First-principles data

[DFT-r2SCAN] tetragonal Sr2PtAuN (space group P4/mmm, No. 123): density of states at the Fermi energy = 0.37 per eV per atom
[DFT-r2SCAN] orthorhombic Dy2PdGe6 (space group Cmce, No. 64): density of states at the Fermi energy = 0.18 per eV per atom
[DFT-r2SCAN] full-Heusler Ru2HfSn: density of states at the Fermi energy = 0.035 per eV per atom
[DFT-r2SCAN] rhombohedral SrPtZn2 (space group R-3m, No. 166): density of states at the Fermi energy = 0.45 per eV per atom